Calculated properties

crystal	space group	method	remark	magnetic moment [Bohr magnetons per atom]
Ag2HgGeTeSe3	Cm	r²SCAN+rVV10	-	0.00
lithium oxide bromide antiperovskite	-	r2SCAN	-	0.00
Sc2Ti2N3	C2/m	r2SCAN	-	0.00
Ag2CuSbTe4	I-42m	HSEsol	-	0.00
Pr2Rh2Cu	C2/c	r2SCAN	4f moments left out	0.00
In7Te10	R32	r2SCAN	-	0.00
Li3CaGa2	C2/m	r2SCAN	-	0.00